According to r²SCAN+rVV10, a gain peak (mostly the N-H stretch of hydrogen-bonded NH bonded to two Si) in the infrared difference spectrum (after less before, reacting groups only, field normal to the surface, 20 cm-1 line width) of the step N-HfCl(NH2)2* + NH3 → N-Hf(NH2)3* + HCl (earlier: HfCl4 binds at N-H and loses Cl as HCl, then NH3 replaces the grafted group's Cl with NH2, releasing HCl (twice)) on β-Si3N4(0001) with NH2 and NH coverages of 6.0 and 6.0 nm⁻² (1.5 nm² supercell) (remark: such values missed their lab check in r2SCAN+rVV10; the product may have lower forms) has a harmonic wavenumber of 3408 cm-1.

According to PBEsol + non-self-consistent spin-orbit coupling on rescaled r²SCAN geometries, a freestanding (101) thin film (t = 0.39 nm) of Ta2Si (space group No. 140) (slab of 6 atomic layers cleaved to leave Ta 0.34 Å above the underlying Si plane on each face) has a density of states at the Fermi level of 0.893 states/(eV atom).

According to PBE0-D3(BJ) on r²SCAN+rVV10 geometries, the reaction Na-O + HF → Na-F + H-O of one molecule with one Na-O bond in glassy Na2Si2O5 (lowest-lying among such bonds considered) (remark: the same calculation in r2SCAN+rVV10 missed its lab check on reaction energies; a learned potential made the glass; the search is unsure in glasses with a metal) has a reaction energy (from the free gas and the empty glass, negative if favourable) of -1.95 eV.

According to r²SCAN+rVV10, the reaction Mg-O-H* + Zr(NMe2)4 → Mg-O-Zr(NMe2)3* + HNMe2 (next cycle's ligand exchange; following O-H* + MgCp2 → O-Mg(C5H5)* + CpH and then O-Mg(C5H5)* + H2O → O-Mg(OH)* + CpH; the grafted Mg is bonded to two O and one OH of the surface) on (101) surface of α-cristobalite SiO2 with 4.9 Q³ silanols per nm² (1.63 nm² surface cell) (remark: this method missed its lab check on barriers; a barrierless path may exist; a lower path may exist; the starting surface has a lower form) has an activation barrier (from the adsorbed state) of 0.36 eV, a transition-state energy (relative to the separated reactants) of -1.65 eV, a reverse barrier (from the adsorbed products) of 1.14 eV and an overall barrier (largest rise from any state to a later one, desorption included) of 1.28 eV.